First-principles data

Within LAK on r2SCAN geometries, a Ga atom (bonded to 4 O; 2.67 Å from the defect) at an O vacancy holding two H (charge +2; as one H on metal and a hydroxyl; the missing O was bonded to 2 In and 1 Ga; nearest metals Ga at 1.9 Å, In at 2.1 Å, In at 2.2 Å, Ga at 3.2 Å and Ga at 3.2 Å) in amorphous oxide with a metal composition of In:Ga:Zn = 1:3:2 (remark: such values missed their lab check; a learned potential made the glass) is found to have a ⁷¹Ga QCC (C_Q) of 18.0 MHz.

Within ωB97M-V//ωB97X-D3(BJ), loss of neutral NH2 from TaO(NH2)2⁻ to form TaO(NH2)⁻ in the gas phase (remark: not checked against measurements) is found to have a 0 K dissociation energy of 4.38 eV.